Simulation summary

DFT-PBEsol predicts that SrScPt₂Ga₂ (10-10) in P-3m1, #164 (thickness t = 11.4 Å) has a density of states within about 0.2 eV of the Fermi level of 0.704 states/eV per atom.

BEEF-vdW gives Co₃NiCu₃ in Imm2, #44 a density of states within about 0.2 eV of the Fermi level of 0.826 states/eV per atom, a spin polarisation near the Fermi level of -60.57 % and a largest spin moment on one atom of 1.672 μB.